DFT results

Q: What does r²SCAN give for BaIn$_{2}$B$_{2}$O$_{7}$ (No. 63)?
A: The electron effective mass is 0.45 m_e.

Task: estimate the rSCAN result for RbCuF$_{6}$ (No. 166) (remark: doubtful).
Answer: electron effective mass 3.76 m_e

Q: What does revTPSS give for Ca$_{3}$AsBrCl$_{2}$ (No. 123)?
A: The electron effective mass is 0.40 m_e.

Task: estimate the HSE06+D3 result for ZrS$_{3}$ (No. 63) (under an applied pressure of 4.5 GPa).
Answer: electron effective mass 0.72 m_e

Task: estimate the r2SCAN+D3(BJ) result for C$_{4}$H$_{5}$NO$_{4}$S (No. 2).
Answer: electron effective mass 2.75 m_e

Q: What does HSE give for Rb$_{2}$MgH$_{4}$ (No. 139)?
A: The electron effective mass is 0.43 m_e.

Task: estimate the r²SCAN result for LiTaO3 (Pm-3m) (remark: doubtful).
Answer: electron effective mass 0.42 m_e

Task: estimate the r²SCAN result for Ag$_{2}$HgSiOTe$_{3}$ (No. 8).
Answer: electron effective mass 0.15 m_e